With r2SCAN+rVV10, we obtain for barium hexafluoroantimonate (P-1, No. 2) a square root of the a-axis mean-square displacement of F at 298 K of 0.138 Å, an rms displacement of F along the b axis at 298 K of 0.135 Å and a root-mean-square displacement of fluorine along the c axis at 298 K of 0.137 Å.